Simulation summary

WMo3 [Cmmm]
functional: r2SCAN
remark: without LO-TO splitting
highest-frequency Γ mode without LO–TO splitting: 261 cm^-1

Rb2Cd2OSe2 [C2/m]
functional: HSE06
calculated band gap Eg: 2.41 eV

TaV2W3C3 [P3m1], on the lattice of TaNb2W3C3
functional: r2SCAN
electronic density of states near the Fermi level (within about 0.2 eV): 0.431 states/eV per atom

Mg3IrGa3Ge2 [P-62m]
functional: LDA
enthalpy of formation: -0.34 eV per atom